formula  system  method  remark  thermodynamically stable charge state across the entire band gap of Si [e]
O vacancy near the interface of HfO₂/SiO₂ on Si(110)  site bound to 2 Si in amorphous SiO₂, 1.2 Å from interface 1, where SiO₂ meets the upper (110) face of silicon  HSE06 hybrid DFT  one site in one model; shallow levels aren't counted; the defect moves or rebonds away from this site  0.00
Si-site Se complexed with H in the vicinity of the Si(001)–SiO₂ interface  at a depth of 3.7 Å in the Si from interface 1  r2SCAN meta-GGA  one site in one model; shallow levels aren't counted  1
In_Si near the Si₄O₅N₂/Si(001) interface  at a depth of 3.4 Å in the Si from interface 1  TASK  one site in one model; shallow levels aren't counted  -1
interstitial O near the interfaces of the Si(001)/SiO₂/Hf₀.₅Zr₀.₅O₂ stack  6.5 Å into the Si from interface 1, the upper (001) face of Si against SiO2, bonded to 2 Si at charge 0  r2SCAN meta-GGA  one site in one model; shallow levels aren't counted  0.00
V_Si near the HfO₂/Si(001) interface  0.3 Å into the Si from interface 2, the lower (001) face of Si against HfO2, at a site bonded to 2 O + 2 Si  r2SCAN meta-GGA  one site in one model; shallow levels aren't counted; includes a wider rearrangement of the stack  0.00